DFT results

crystal; symmetry; case; theory; result
SnZnS2; C2/m; -; HSEsol; calculated Eg (direct) 1.151 eV
CuScOSe; P4/nmm; -; GGA-PBEsol; calculated Eg (direct) 1.356 eV
Cl; Cmce; at 2 GPa; mTASK; calculated Eg (direct) 3.982 eV
MoZnN2; P63/mmc; +1.5% (10-10) biaxial strain, out-of-plane dimension fixed; HSE; "calculated Eg (direct) 2.230 eV; strain-induced change in total energy 8.654 meV/atom; ⟨σ∥⟩ (tension positive) 9.224 GPa"